First-principles data

| Formula | Case | Method | Remark | Result |
|---|---|---|---|---|
| amorphous Si2N2O with 1.7 NH2, 3.4 OH and 3.4 NH per nm² | C atom (in C2H4O; bonded to 3 H and C) of reacted MeCHO (turned into C2H6NO (with NH2 from the slab, on Si)), coverage 0.85 per nm² | HSE06 ΔSCF on r2SCAN+rVV10 geometries | its lab check passed, but had no case like this; one small patch, and a learned potential made the glass; the surface is metastable, as it has a lower form; other products may be lower | core-level C 1s binding energy (from the vacuum level of the adsorbate-free surface, calibrated to one measured line) 290.16 eV |
| OH-terminated α-cristobalite SiO2(101) bearing 4.9 single Si–OH groups per square nanometer | C atom (in a molecule with no bond to the surface; bonded to 3 H and N; one of 3 alike) of intact adsorbed NMe3, coverage 0.61 per nm² | PBEsol ΔSCF on r2SCAN+rVV10 geometries | its lab check passed, but had no case like this | core-level C 1s binding energy (from the vacuum level of the adsorbate-free surface, calibrated to one measured line) 291.55 eV |
| clean C54-TiSi2(001) | C atom (bonded to 3 H and Si; one of 2 alike) of intact adsorbed SiMe2(NMe2)2, coverage 0.64 per nm² | RPBE ΔSCF on r2SCAN+rVV10 geometries | its lab check passed, but had no case like this; the thin slab distorts; the surface is metastable, as it has a lower form; the hole is probably overscreened in this small cell | core-level C 1s binding energy (from the Fermi level, calibrated to one measured line) 285.12 eV |
| bare Cu(111) | C atom (bonded to H and 2 N; C-N 1.33 to 1.35 Å) of intact adsorbed 1,2,4-triazole, coverage 1.14 per nm² | PBEsol ΔSCF on r2SCAN+rVV10 geometries | its lab check passed, but had no case like this | core-level C 1s binding energy (from the Fermi level, calibrated to one measured line) 286.05 eV |
| clean Rh(111) surface | C atom (in CH3; bonded to 3 H, and to 3 Rh of the surface) of the adsorbed product of the step InMe3 → InMe2* + Me*, coverage 1.01 per nm² | r2SCAN ΔSCF on r2SCAN+rVV10 geometries | its lab check passed, but had no case like this; the product may have lower forms | core-level C 1s binding energy (from the Fermi level, calibrated to one measured line) 283.98 eV |
| pristine NiAl (110) facet | C atom (in C2H6Ga; bonded to 3 H and Ga; one of 2 alike) of reacted GaMe3 (split into C2H6Ga (on Ni) and CH3 (on Al and Ni)), coverage 1.08 per nm² | PBEsol ΔSCF on r2SCAN+rVV10 geometries | its lab check passed, but had no case like this; other products may be lower | core-level C 1s binding energy (from the Fermi level, calibrated to one measured line) 283.39 eV |
| a-InGaZnO4 functionalized with OH at 6.9 groups/nm² | C atom (in C4H10Al; bonded to 3 H and C; C-C 1.54 Å) of reacted AlEt3 (split into C4H10Al (on O) and C2H5 (on Ga)), coverage 0.86 per nm² | r2SCAN ΔSCF on r2SCAN+rVV10 geometries | its lab check passed, but had no case like this; one small patch, and a learned potential made the glass; the surface is metastable, as it has a lower form; other products may be lower | core-level C 1s binding energy (from the vacuum level of the adsorbate-free surface, calibrated to one measured line) 289.89 eV |
| bare α-Al2O3(0001) | C atom (bonded to 3 C and Pt) of intact adsorbed Pt(MeCp)Me3, coverage 0.73 per nm² | HSE06 ΔSCF on r2SCAN+rVV10 geometries | its lab check passed, but had no case like this | core-level C 1s binding energy (from the vacuum level of the adsorbate-free surface, calibrated to one measured line) 290.73 eV |
| clean Mo(110) surface | C atom (bonded to H and 2 C, and to Mo of the surface; C-C 1.43 to 1.45 Å, C-surface Mo 2.58 Å) of intact adsorbed aniline, coverage 0.89 per nm² | PBEsol ΔSCF on r2SCAN+rVV10 geometries | its lab check passed, but had no case like this | core-level C 1s binding energy (from the Fermi level, calibrated to one measured line) 284.72 eV |
| AlN(10-10), with one NH2 on each top Al and one H on each top N | C atom (in CH3Al; bonded to 3 H and Al) of the adsorbed product of the step N-H* + N-AlMe2* → (N)2AlMe* + CH4 (earlier: AlMe3 monomer binds at N-H and loses Me as CH4), coverage 1.08 per nm² | PBEsol ΔSCF on r2SCAN+rVV10 geometries | its lab check passed, but had no case like this; the product may have lower forms | core-level C 1s binding energy (from the vacuum level of the adsorbate-free surface, calibrated to one measured line) 287.98 eV |
| bare Ru(0001) | C atom (in CO; bonded to O, and to Ru of the surface) of reacted COS (split into CO (on Ru) and S (on Ru)), coverage 0.99 per nm² | r2SCAN ΔSCF on r2SCAN+rVV10 geometries | its lab check passed, but had no case like this; other products may be lower | core-level C 1s binding energy (from the Fermi level, calibrated to one measured line) 285.59 eV |
| bare Ir(111) | C atom (bonded to 2 H and 2 C; C-C 1.52 Å) of intact adsorbed BuSH, coverage 0.98 per nm² | r2SCAN ΔSCF on r2SCAN+rVV10 geometries | its lab check passed, but had no case like this | core-level C 1s binding energy (from the Fermi level, calibrated to one measured line) 284.39 eV |
| pristine (010) facet of Pnma NiSi (smallest lattice constant b) | C atom (in CH3Al; bonded to 3 H and Al) of reacted AlHMe2 (split into CH4Al (on Ni and Si) and CH3 (on Si)), coverage 0.89 per nm² | RPBE ΔSCF on r2SCAN+rVV10 geometries | its lab check passed, but had no case like this; the thin slab distorts; the surface is metastable, as it has a lower form; other products may be lower | core-level C 1s binding energy (from the Fermi level, calibrated to one measured line) 283.01 eV |
| clean W(110) surface | C atom (in C5MoO5; bonded to O and Mo, and to 3 W of the surface; C-O 1.31 Å, C-Mo 2.17 Å, C-surface W 2.20 to 2.32 Å) of the adsorbed product of the step Mo(CO)6 → Mo(CO)5* + CO*, coverage 0.88 per nm² | PBEsol ΔSCF on r2SCAN+rVV10 geometries | its lab check passed, but had no case like this; the product may have lower forms | core-level C 1s binding energy (from the Fermi level, calibrated to one measured line) 284.85 eV |
| HfO2(-111) (monoclinic, clean surface) | C atom (bonded to 3 H and O) of intact adsorbed MeOH, coverage 0.76 per nm² | r2SCAN ΔSCF on r2SCAN+rVV10 geometries | its lab check passed, but had no case like this | core-level C 1s binding energy (from the vacuum level of the adsorbate-free surface, calibrated to one measured line) 291.82 eV |
| clean CoSi2(111) surface with Si–Co–Si trilayer termination | C atom (in CH3Al; bonded to 3 H and Al) of reacted AlMe3 (split into CH3Al (on Co and Si) and 2 × CH3 (on Si)), coverage 0.91 per nm² | r2SCAN ΔSCF on r2SCAN+rVV10 geometries | its lab check passed, but had no case like this; other products may be lower | core-level C 1s binding energy (from the Fermi level, calibrated to one measured line) 283.04 eV |
| amorphous Si3N4 slab terminated by NH2 (4.3 nm⁻²) and NH (4.3 nm⁻²) | C atom (bonded to 2 H, C and Al; one of 3 alike) of intact adsorbed AlEt3, coverage 0.86 per nm² | HSE06 ΔSCF on r2SCAN+rVV10 geometries | its lab check passed, but had no case like this; one small patch, and a learned potential made the glass; the surface is metastable, as it has a lower form | core-level C 1s binding energy (from the vacuum level of the adsorbate-free surface, calibrated to one measured line) 286.91 eV |
| hydroxylated m-ZrO2(-111) at a bridging OH coverage of 4.5 nm⁻² | C atom (bonded to 3 F and C; one of 2 alike) of intact adsorbed hexafluoroacetylacetone (enol), coverage 0.75 per nm² | PBEsol ΔSCF on r2SCAN+rVV10 geometries | its lab check passed, but had no case like this; at best metastable, as a reacted form is lower; a bond of the surface opens | core-level C 1s binding energy (from the vacuum level of the adsorbate-free surface, calibrated to one measured line) 296.65 eV |
| gaseous 2,2,6,6-tetramethyl-3,5-heptanedione (enol) (Hthd) | C atom (bonded to 3 H and C; C-C 1.54 Å; the higher in binding energy of 2 such; one of 2 alike), isolated molecule | RPBE ΔSCF on r2SCAN+rVV10 geometries | - | core-level C 1s binding energy (from the vacuum level, calibrated to one measured line) 290.37 eV; core-level C 1s binding-energy shift (relative to C bonded to 4 H in gaseous CH4) -0.47 eV |
| pristine RuAl (110) facet | C atom (bonded to 2 H, N and C; C-N 1.43 Å, C-C 1.51 Å) of intact adsorbed SiH3(NEt2), coverage 1.00 per nm² | RPBE ΔSCF on r2SCAN+rVV10 geometries | its lab check passed, but had no case like this; at best metastable, as a reacted form is lower | core-level C 1s binding energy (from the Fermi level, calibrated to one measured line) 285.36 eV |
| clean Si(100)-p(2×2) with buckled dimers | C atom (bonded to O and Mo; C-O 1.14 Å, C-Mo 2.11 Å; one of 2 alike) of intact adsorbed Mo(CO)6, coverage 0.85 per nm² | PBEsol ΔSCF on r2SCAN+rVV10 geometries | its lab check passed, but had no case like this; at best metastable, as a reacted form is lower; less sure, as electrons probably drifted into a level that the hole pulls down | core-level C 1s binding energy (from the vacuum level of the adsorbate-free surface, calibrated to one measured line) 292.31 eV |
| bare cubic TaN(100), distorted | C atom (bonded to 3 H and N; one of 6 alike) of intact adsorbed HfCp(NMe2)3, coverage 0.65 per nm² | r2SCAN ΔSCF on r2SCAN+rVV10 geometries | its lab check passed, but had no case like this; the thin slab distorts; the surface is metastable, as it has a lower form; the slab is probably too thin, so it may be 0.4 eV off; a bond of the surface opens | core-level C 1s binding energy (from the Fermi level, calibrated to one measured line) 286.19 eV |
| TiN(111), with a full layer of O in the places of the next N, and H on one O in three | C atom (in C5H9N2, which has no bond to the surface; bonded to 3 H and N; one of 2 alike) of reacted 1,3-dimethylimidazol-2-ylidene (turned into C5H9N2 (with H from the slab, with no bond to the surface)), coverage 1.08 per nm² | RPBE ΔSCF on r2SCAN+rVV10 geometries | its lab check passed, but had no case like this; an idealized termination; other products may be lower; the hole is probably overscreened in this small cell; a charge-transfer final state, so the main line may lie higher | core-level C 1s binding energy (from the Fermi level, calibrated to one measured line) 287.52 eV |
| gaseous vinyltrimethylsilane (SiMe3(vinyl)) | C atom (bonded to 2 H and C), isolated molecule | PBEsol ΔSCF on r2SCAN+rVV10 geometries | - | core-level C 1s binding energy (from the vacuum level, calibrated to one measured line) 290.23 eV; core-level C 1s binding-energy shift (relative to C bonded to 4 H in gaseous CH4) -0.61 eV |
| gaseous triethoxyborane (B(OEt)3) | C atom (bonded to 2 H, O and C; one of 3 alike), isolated molecule | HSE06 ΔSCF on r2SCAN+rVV10 geometries | - | core-level C 1s binding energy (from the vacuum level, calibrated to one measured line) 292.05 eV; core-level C 1s binding-energy shift (relative to C bonded to 4 H in gaseous CH4) 1.21 eV |
| gaseous triisopropylgallium (Ga(iPr)3) | C atom (bonded to H, 2 C and Ga; one of 3 alike), isolated molecule | r2SCAN ΔSCF on r2SCAN+rVV10 geometries | its lab check passed, but lacked some of these elements | core-level C 1s binding energy (from the vacuum level, calibrated to one measured line) 289.43 eV; core-level C 1s binding-energy shift (relative to C bonded to 4 H in gaseous CH4) -1.41 eV; initial-state part of the C 1s shift (relative to C bonded to 4 H in gaseous CH4) 0.22 eV; final-state (screening) part of the C 1s shift (relative to C bonded to 4 H in gaseous CH4) -1.63 eV |
| clean (101)-oriented anatase-type TiO2 surface | C atom (bonded to 3 H and O) of intact adsorbed MeOH, coverage 0.86 per nm² | HSE06 ΔSCF on r2SCAN+rVV10 geometries | - | core-level C 1s binding energy (from the vacuum level of the adsorbate-free surface, calibrated to one measured line) 292.40 eV |
| hydroxylated MgO(111), with 13.1 bridging OH per nm² | C atom (bonded to 3 H and Al; one of 3 alike) of intact adsorbed AlMe3, coverage 1.09 per nm² | PBEsol ΔSCF on r2SCAN+rVV10 geometries | its lab check passed, but had no case like this | core-level C 1s binding energy (from the vacuum level of the adsorbate-free surface, calibrated to one measured line) 286.48 eV |
| hydroxylated β-Ga2O3(010), with 5.8 terminal OH and 5.8 bridging OH per nm² | C atom (in C3H9Si; bonded to 3 H and Si; one of 3 alike) of the adsorbed product of the step O-H* + SiMe3(NMe2) → O-SiMe3* + HNMe2, coverage 0.73 per nm² | r2SCAN ΔSCF on r2SCAN+rVV10 geometries | its lab check passed, but had no case like this; the product may have lower forms | core-level C 1s binding energy (from the vacuum level of the adsorbate-free surface, calibrated to one measured line) 288.86 eV |
| (2×1)-reconstructed Si0.5Ge0.5(100) with each dimer atom capped by a single H | C atom (in C2H2F3O2; bonded to H, 2 O and C) of reacted CF3COOH (turned into C2H2F3O2 (with H from the slab, on Si)), coverage 0.82 per nm² | PBEsol ΔSCF on r2SCAN+rVV10 geometries | one random arrangement of the alloy; other products may be lower | core-level C 1s binding energy (from the vacuum level of the adsorbate-free surface, calibrated to one measured line) 293.07 eV |
| gaseous methoxo(methyl)bis(methylcyclopentadienyl)hafnium (Hf(MeCp)2Me(OMe)) | C atom (bonded to H, 2 C and Hf; C-C 1.42 Å, C-Hf 2.50 Å; one of 4 alike), isolated molecule | HSE06 ΔSCF on r2SCAN+rVV10 geometries | its lab check passed, but lacked some of these elements | core-level C 1s binding energy (from the vacuum level, calibrated to one measured line) 289.83 eV; core-level C 1s binding-energy shift (relative to C bonded to 4 H in gaseous CH4) -1.01 eV |
| gaseous trichloro(propyl)silane (Si(nPr)Cl3) | C atom (bonded to 3 H and C), isolated molecule | PBEsol ΔSCF on r2SCAN+rVV10 geometries | - | core-level C 1s binding energy (from the vacuum level, calibrated to one measured line) 290.81 eV; core-level C 1s binding-energy shift (relative to C bonded to 4 H in gaseous CH4) -0.03 eV |